Computed values

optB86b-vdW on r2SCAN geometries predicts that dissolved Ti in Mo2N (I41/amd) (rich limits set by the pure elements or spontaneous vacancies, ignoring other compounds) (remark: the same calculation in r2SCAN missed its lab check; the host's order may not be its lowest; the perfect host can distort, which makes this less sure; may not be converged with the cell's size; this route is in doubt) has an equilibrium E$_{a}$ for Mo-vacancy-assisted diffusion from the ground-state site, Mo-rich of 3.20 eV and a Q (V_Mo mechanism, equilibrium, N-rich, from the most stable site) of 2.95 eV.
r²SCAN predicts that dissolved Co in MoN (Pnma) (rich limits set by the pure elements or spontaneous vacancies, ignoring other compounds) (remark: this method missed its lab check; the perfect host can distort, which makes this less sure; this route is in doubt) has an equilibrium E$_{a}$ for Mo-vacancy-assisted diffusion from the ground-state site, Mo-rich of 3.29 eV and a Q (V_Mo mechanism, equilibrium, N-rich, from the most stable site) of 2.27 eV.
RPBE on r2SCAN geometries predicts that Ru impurity in molybdenum monocarbide (P$\bar{6}$m2) (chemical potentials bounded by the elemental phases or spontaneous vacancy formation, competing compounds not considered) (remark: the same calculation in r2SCAN missed its lab check) has an equilibrium E$_{a}$ for Mo-vacancy-assisted diffusion from the ground-state site, Mo-rich of 8.54 eV and a Q (V_Mo mechanism, equilibrium, C-rich, from the most stable site) of 8.17 eV.
RPBE on r2SCAN geometries predicts that W impurity in dimolybdenum carbide (Pbcn) (chemical potentials bounded by the elemental phases or spontaneous vacancy formation, competing compounds not considered) (remark: the same calculation in r2SCAN missed its lab check) has an equilibrium E$_{a}$ for Mo-vacancy-assisted diffusion from the ground-state site, Mo-rich of 5.08 eV and a Q (V_Mo mechanism, equilibrium, C-rich, from the most stable site) of 4.81 eV.